Crystal	Space group	Method	K0 [GPa]
Zn3CuSe4	P-43m	r2SCAN	67
FeSbP	Pmn2₁	PBEsol	149